* amorphous gallium zinc oxide with an atomic Ga:Zn ratio of 5:1, O atom (bonded to 4 Ga at 1.88 to 2.04 Å), pristine structure from quench run 3: LAK on r2SCAN geometries (remark: such values missed their lab check; a learned potential made the glass; the sign means little, as η is near 1) ¹⁷O quadrupolar coupling constant C_Q 2.62 MHz
* elementary step CH2C(C)O* → CHC(C)O* + H* at the Al/Ru-terminated (110) surface of RuAl: harmonic transition-state theory on r2SCAN+rVV10//rev-vdW-DF2 (remark: the same calculation in rev-vdW-DF2 missed its lab check on barriers; the slab's lower magnetic state isn't used) decadic logarithm of the forward rate coefficient in s⁻¹ at 200 °C 2.8, decadic logarithm of the forward rate coefficient in s⁻¹ at 300 °C 4.6, decadic logarithm of the forward rate coefficient in s⁻¹ at 400 °C 5.8, base-10 logarithm of the per-site reverse rate constant in s⁻¹ at 300 °C and unit coverages 4.9
* amorphous-state ZrF4, reaction Zr* + 4 F* + 2 pyridine(g) → Zr vacancy + ZrF4(py)2(g) (py = pyridine) at a top Zr atom (originally bonded to 6 F), 1.39 nm² surface cell: r2SCAN+rVV10 (remark: not checked against measurements; one site of one small amorphous model) energy of the overall reaction per atom removed 0.82 eV
* gas-phase addition Rh(Me-amd)(CO)2 + Cl2 = Rh(Me-amd)Cl2(CO)2, Me-amd: N,N'-dimethylacetamidinate: PW6B95-D3(BJ)//ωB97X-D3(BJ) (remark: the same calculation in ωB97M-V missed its lab check on transition metals' reaction enthalpies; a species has a lower, rearranged form; the path may end in a higher isomer of the product) ΔrH(298 K) -201.1 kJ mol⁻¹
* beta-silicon nitride, nearest-neighbor C(N)–Si(N) pair, q = +1, S = 1/2, 3-fold and 3-fold coordinated N sites with mean Si–N distances of 1.73 and 1.73 Å, approximate C1 symmetry: HSE06 (remark: this charge is never the stable one) integrated spin density summed over all C sites 0.00 electrons, integrated spin density summed over all N sites 0.39 electrons, integrated spin density summed over all Si sites 0.60 electrons
* tausonite (strontium titanate), Cd(Sr): DD-RSH-CAM (remark: the carriers may be the host's own; a charge may not be stable) most positive stable charge state 2 e
* aluminum arsenide, nearest-neighbor Be(Al)–Be(Al) pair, most stable geometry for each charge state: DD-r2SCAN (remark: not checked against measurements) relaxation volume in charge state 0 -12.4 Å³, (dE_f/dε_∥)_min over orientations, (001) biaxial strain, tension positive, q = 0 15 meV/%, largest (most positive or least negative) strain derivative of the formation energy among defect orientations, (001) biaxial tension, q = 0 160 meV/%, strain derivative of the defect formation energy for uniaxial stress along [110] (tensile strain positive), charge state 0, minimum over defect orientations -22 meV/%, maximum ∂E_form/∂ε over orientations, uniaxial tension along [110] with lateral relaxation, charge state 0 121 meV/%
* reaction 5 Al(CH3CH(CH2)CH3)3(g) + Ni(Me-amd)2(g) → NiAl3(s) + 2 Al(CH3CH(CH2)CH3)2(Me-amd)(g) + 11 CH3C(CH2)CH3(g) + 11/2 H2(g), Me-amd: N,N'-dimethylacetamidinate: optB88-vdW//rev-vdW-DF2 (remark: this method missed its lab check, putting depositions too far uphill) electronic reaction energy ΔEr 2.32 eV, ΔrG at 200 °C, pi = 1 bar for every gas -7.76 eV, ΔrG at 300 °C, pi = 1 bar for every gas -9.54 eV, ΔrG at 400 °C, pi = 1 bar for every gas -11.33 eV
* interstitial O2 molecule in a-GaZnO with Ga:Zn = 1:1, adjacent to a void, where the 0 charge state is a spin-triplet O2 molecule with one O coordinated to Zn at 2.33 Å and the other to no cation: HISS (remark: a learned potential made the glass; not checked against measurements, and a related check on crystals missed; one site in one model; includes a lasting rearrangement of the glass) effective U of the defect 0.71 eV
* reaction Rh(EtCp)(cod)* → Rh(cyclo[CCH2CH2CHCHCH2CH2CH])(EtCp)* + H* on Rh(211) precovered with 7.9 O per nm², 1.78 nm² cell, cod: 1,5-cyclooctadiene: RPBE//rev-vdW-DF2 (remark: the layer rearranges into a higher form than its reference, and a lower one may exist) ETS relative to the gas-phase reactant 2.40 eV
* O vacancy with added 2 H near the interface of SiO2 on the polar faces of 4H-SiC, 5.0 Å into a-SiO2 from interface 1 (a-SiO2 on Si-face (0001) 4H-SiC): r2SCAN (remark: one site in one model; not checked against measurements) binding energy (positive if bound) relative to 2 separate atoms of interstitial H 4.1 Å into the amorphous SiO2 (Fermi level at the VBM of 4H-SiC) 1.42 eV, binding energy (positive if bound) relative to 2 separate atoms of interstitial H 4.1 Å into the amorphous SiO2 (Fermi level at mid-gap of 4H-SiC) 4.02 eV, binding energy (positive if bound) relative to 2 separate atoms of interstitial H 4.1 Å into the amorphous SiO2 (Fermi level at the CBM of 4H-SiC) 3.77 eV
* threefold-coordinated Ge atom with one dangling bond and three Ge neighbours, near the interface between Al2O3 and Ge(001), 0.6 Å into the Ge from interface 2, the lower (001) face of Ge against Al2O3, total charge 0, reaction: among the atoms of Ge• + HCl, a step that breaks O-Al, Al-Cl, O-H and Al-Cl and forms Ge-Cl, Ge-H and Al-O: HSE06 (remark: one path at one site in one model; a more direct path may be much lower; not checked against measurements) ETS relative to neutral DB + HCl(g) 1.79 eV
* gaseous 1,3-butadiene, C atom (bonded to 2 H and C; one of 2 alike), in the isolated-molecule limit: CCSD(T) with a fixed core hole on r2SCAN+rVV10 geometries C 1s core-level shift with respect to C bound to 4 H atoms in gaseous CH4 -0.61 eV
* PtAl2 (Fm-3m), Ni migration by the vacancy mechanism, on Al's site, paired with a vacancy of Al: RPBE on r2SCAN geometries (remark: the same calculation in r2SCAN missed its lab check) Q at fixed vacancy concentration 0.77 eV
* alpha-Al2O3 (R-3c), F on O's site next to Ga on Al's site, charge 0, spin 1/2, about C1 symmetry, nucleus: O with 3 Al at 1.82 to 1.94 Å and 1 Ga at 1.93 Å, 1.93 Å from the atom with the most spin: DD-PBE0 on HSE06 geometries (remark: this charge is never the stable one) ¹⁷O Fermi contact term -107 MHz, electron–nuclear dipolar coupling constant T for ¹⁷O (A∥ = A_iso + 2T) -13.4 MHz, CQ(¹⁷O) 2.52 MHz, spin density integrated over the atom's Voronoi cell 0.085 electrons
* third transition state in the aqueous cleavage of the Si-C bond of SiF3-CH2OH (a cluster model of a low-k film, as made or after a plasma) by HF2⁻, 3 further explicit waters, etchant at 1 mol/L, associative path; at this point: Si-C breaks and H transfer: B3LYP-D4/C-PCM Si-C bond distance (bond to the leaving group) 2.268 Å, imag. freq. (abs. value) 1382 1/cm
* Te diffusion along the coincidence interface between Rh (111) and the Al-terminated (0001) face of α-Al2O3, 3:1 lattice match, 30° rotation, strains of -2.2% and -2.2% in Al2O3: r2SCAN (remark: this method missed its lab check; an idealized interface; the cell's two interfaces act on each other across the thin layer) Q = E_f + Em along [-101] (E_f = 0 if no defect must form) 1.95 eV, Q = E_f + Em along [1-21] (E_f = 0 if no defect must form) 1.95 eV, change in diffusion activation energy from bulk to boundary (direction of lowest activation energy) -1.18 eV, effective boundary activation energy with segregation, Qgb + E_seg, minus the bulk activation energy (lowest-Q direction) -2.00 eV
* gas-phase reaction GaCl3(py) → GaCl3 + pyridine, py: pyridine: a collision-limit estimate on CCSD(T)//PBE0-D3(BJ) (remark: not checked against measurements) log10 of an upper bound on the high-pressure rate constant in s⁻¹ at 200 °C 1.9
* Na/Y co-substituted wurtzite ZnO with cation-site fractions of 16.7% Na and 16.7% Y, stress-free, Zn32Na8Y8O48 SQS supercell, one configuration: r2SCAN+rVV10 (remark: not checked against measurements) static dielectric constant perpendicular to c at fixed strain 11.47, static dielectric tensor component ε33 at fixed strain 12.73
* hydroxylated m-HfO2(001) with 7.6 bridging OH/nm², band of the bend of OH bonded to two Hf (the 3rd highest in wavenumber of 4 such; 4 modes per cell) at the reacting site after the step O-H* + HfCl4 → O-HfCl3* + HCl, cell area 1.1 nm²: PBEsol (remark: not checked against measurements; the product may have lower forms; rough, from few k-points) IIR per cell (in-plane, x + y) 940 km/mol
* α-cristobalite SiO2(101) with 4.9 single silanols per nm², C atom (in C10H25HfN2O; bonded to 3 H and N; C-N 1.44 Å) of the adsorbed product of the step O-Hf(NEtMe)3* + tBuOH → O-Hf(NEtMe)2(OtBu)* + HNEtMe (earlier: Hf(NEtMe)4 binds at O-H and loses NEtMe as HNEtMe), coverage 0.61 per nm²: r2SCAN ΔSCF on r2SCAN+rVV10 geometries (remark: not checked against measurements; the product may have lower forms) carbon 1s core-electron binding-energy shift relative to C bonded to 3 H and N in gaseous Hf(NEtMe)4, averaged over 4 such atoms -0.17 eV, C 1s ΔEi, initial-state part, relative to C bonded to 3 H and N in gaseous Hf(NEtMe)4, averaged over 4 such atoms 0.21 eV, C 1s core-level shift, final-state (screening) term, referenced to the average over 4 C bound to 3 H and N in gaseous TEMAH -0.38 eV
* Si(100)-(2×1), with one H on each dimer atom, reaction Si-H* + W(NtBu)2(NMe2)2 → Si-NMe2* + WH(NtBu)2(NMe2) (ligand's swap with surface hydrogen), 1.18 nm² cell: transition-state theory on r2SCAN+rVV10 (remark: not checked against measurements) log10 of the rate constant (s⁻¹) for reaction from the adsorbed state at 100 °C -1.1, log10 of the rate constant (s⁻¹) for reaction from the adsorbed state at 200 °C 1.6, log10 of the rate constant (s⁻¹) for reaction from the adsorbed state at 300 °C 3.5, log10 of the rate constant (s⁻¹) for reaction from the adsorbed state at 400 °C 4.7
* 4H-SiC(0001) surface whose top silicon atoms each carry one chemisorbed OH, Al atom (bonded to 3 C, and to O of the surface) of intact adsorbed AlMe3, surface coverage 1.02 nm⁻²: HSE06 ΔSCF on r2SCAN+rVV10 geometries (remark: not checked against measurements; an idealized termination) Al 2p3/2 CLS (ref. Al bonded to 3 C in TMAl gas) -2.17 eV
* stack of MoSe2, WSe2 and WSe2 (bottom to top) in AbA BcB CaC stacking, anion positions in capital letters, lowest plane first, strained to remove the lattice mismatch: rev-vdW-DF2 (remark: not checked against measurements; sensitive to the choice of valence shells) Eb per interface 22.39 meV Å⁻²
* charge-compensated La/Ce co-doped polar orthorhombic Hf0.5Zr0.5O2 (Pca2_1) with La on 6.25% and Ce on 3.12% of cation sites and vacancies on 1.56% of O sites, stress-free boundary conditions, one quasirandom Zr15Hf14La2CeO63 simulation cell, whole-cell polarization switching that swaps polar and spacer layers: r2SCAN (remark: not checked against measurements) energy barrier for polarization reversal 44.2 meV per formula unit, energy of the switched state referenced to the as-built state, dopants staying on the same sites 15.5 meV per formula unit, Ps = ΔP/2 along the c axis 43.0 μC cm⁻²
* hydroxylated monoclinic ZrO2(001) surface bearing 7.5 bridging OH/nm², after 5.6 OH/nm² were substituted by F, removal of one surface atom as ZrF4(g), 1.07 nm² surface cell: r2SCAN+rVV10 (remark: not checked against measurements; an upper bound) E_removal (easiest site found, any ligands from the surface) 5.81 eV
* amorphous indium gallium oxide with an atomic In:Ga ratio of 2:1, Ga atom (bonded to 5 O; 2.01 Å from the defect) at an O vacancy (charge +2; the missing O was bonded to 2 In and 1 Ga; nearest metals Ga at 2.0 Å, In at 2.3 Å, In at 2.5 Å, Ga at 2.7 Å and In at 3.0 Å): LAK on r2SCAN geometries (remark: such values missed their lab check; a learned potential made the glass) C_Q(⁷¹Ga) 17.1 MHz
* gaseous GaCl2(OSiMe3), name: dichloro(trimethylsiloxo)gallium: G0W0@ωB97X-D3(BJ)//ωB97X-D3(BJ) BE of occupied level 1 (levels counted from the highest, degeneracies grouped) 10.8 eV
* Mg-Zr co-doped h-BN-like AlN (8.33% Mg, 8.33% Zr of cation sites), constrained to be planar, lattice-matched in plane to wurtzite (0001), biaxially strained by -1%, one SQS supercell (Al40Mg4Zr4N48): r2SCAN (remark: not checked against measurements) energy referenced to the wurtzite film 398.8 meV per formula unit
* N replacing O near the interface of an amorphous HfO2 layer on amorphous In2O3, a-In2O3 side of interface 1, d = 5.5 Å: HSE06 (remark: one site in one model; a metastable level; the glass itself may hold the carrier; includes a wider rearrangement of the stack; an unsure charge correction; this method missed its lab check) Et − Ev (+7/+6), a-In2O3 1.99 eV
* CH2OH adsorbed on Ir(211) with an F precoverage of 12.8 nm⁻², surface cell area 1.09 nm²: rev-vdW-DF2 q_Bader(ads) 0.37 e, ΔΦ_ads -0.13 eV, upper end of the adsorbate's harmonic vibrational spectrum 3148 1/cm
* bare NiSi(010), in the setting Pnma, whose b is the shortest axis, surface Ni atom (bonded to 5 Si, and to B of the adsorbate; 0.1 Å below the adsorbate-free surface's top heavy atom) beside intact adsorbed BH3, coverage 0.89 per nm²: r2SCAN ΔSCF on r2SCAN+rVV10 geometries (remark: its lab check passed, but had no case like this; the thin slab distorts; the surface is metastable, as it has a lower form) nickel 2p3/2 core-electron binding energy shift (ΔCEBE) from the same level in the substrate -0.62 eV, initial-state contribution to the Ni 2p3/2 core-level shift relative to the substrate peak -0.59 eV, Ni 2p3/2 final-state shift vs. the substrate line -0.03 eV